| compound | space group | system | functional | remark | result |
|---|---|---|---|---|---|
| Ag4Cu5 (001) | P-1, #2 | 11.6 Å film | PBEsol | - | surface energy 1.29 J/m² |
| FePt4Pd4 | I4/mmm, #139 | - | EAM (force field) | - | volume 14.3 Å³ per atom |
| lithium indium sulfide | Pna21, #33 | neutral S vacancy (site 1 of 2), 32-atom cell | r2SCAN | - | mean outward shift of the defect site's first shell of neighbours -0.051 Å; largest shift of a host atom 0.523 Å |
| V5S4 | I4/m | Ru substituting for V (7-fold site), 10% Ru | optPBE-vdW | - | density of states within about 0.4 eV of the Fermi level 0.684 states/eV per atom |
| Ni2AlSi3 | C2221, #20 | - | LDA | - | calculated band gap 0.00 eV |
| Sr3Pd7Si2 | C2/m, #12 | Bi on the Si site, 1 in 6 | HSE06 | doubtful: it includes the strain energy of another functional's geometry | substitution energy 1.78 eV |
| Cu6Zn | R-3, #148 | - | r2SCAN | - | density of states within about 0.4 eV of the Fermi level 0.289 states/eV per atom |
| Sr2Ca2SbBiO | I4mm, #107 | - | PBEsol | - | elastic Debye temperature 271.5 K |
| Cd5HgO6 | C2/m | - | rev-vdW-DF2 | - | calculated band gap 0.00 eV |
| La5TlSe3S | Cm, #8 | - | PBEsol | - | volume 28.0 Å³ per atom |
| GeTiTe3 | - | two-dimensional structure | vdW-DF2 | - | density of states within about 0.4 eV of the Fermi level 0.788 states/eV per atom; spin polarisation near the Fermi level 40.84 %; largest spin moment on one atom 0.422 μB |
| BaMg11Zn | P-1 | - | r2SCAN | - | lattice constant a 5.835 Å; lattice constant b 7.901 Å; lattice constant c 7.914 Å |
| KUF6 (11-20) | R-3, #148 | 7.7 Å film | PBEsol | - | electron affinity 5.23 eV |
| BaPdIn (010) | C2/m, #12 | 4.7 Å film | LDA | - | calculated band gap 0.00 eV |
| Ba3MgFe2O9 | P-3m1, #164 | Co on the Fe site, 1 in 6 | r2SCAN+rVV10 | - | net spin moment of the cell 3 μB; largest spin moment on one atom 3.045 μB |
| Zr8CuNiGa2 | P422, #89 | - | PBEsol | - | density of states within about 0.4 eV of the Fermi level 1.214 states/eV per atom; highest zone-centre vibration of the computed cell 243.9 cm⁻¹; energy of mixing from Zr4NiGa and Zr4CuGa in the P4/mcc structure 3.801 meV/atom |
| Hf2ZrSnSe8 | P3m1, #156 | - | HSE06+D3(BJ) | - | calculated widest gap near the Fermi level 1.044 eV; calculated gap between filled and empty levels 1.044 eV |
| Nb3B4 | C2/m, #12 | Ag on the Nb site (12-fold site), 1 in 15 | r2SCAN+D3(BJ)-ATM | - | substitution energy 5.08 eV |
| GdCu2In (110) | Fm-3m, #225 | 4.6 Å film | r2SCAN | - | density of states within about 0.2 eV of the Fermi level 0.619 states/eV per atom; spin polarisation near the Fermi level 33.35 %; largest spin moment on one atom 6.911 μB |
| Zr4NS | I41md, #109 | - | PBEsol | without LO-TO splitting | top optical phonon 510 cm⁻¹ |
| BaCaNi4Ge2 (11-20) | P-6m2, #187 | 8.1 Å film | HSE06 | - | work function 3.20 eV |
| Na2Cu2CrTe4 (010) | C2/m, #12 | 4.0 Å film | LDA | - | density of states within about 0.2 eV of the Fermi level 0.321 states/eV per atom; spin polarisation near the Fermi level 96.77 %; largest spin moment on one atom 2.864 μB |
| Cr3Mn4 | I4/mmm | - | PBEsol | - | energy of formation 0.04 eV per atom |
| BSe | - | neutral B-on-Se antisite in a sheet, 36-atom cell, B-rich | HSE06 | doubtful: it includes the strain energy of another functional's geometry | defect formation energy 2.94 eV |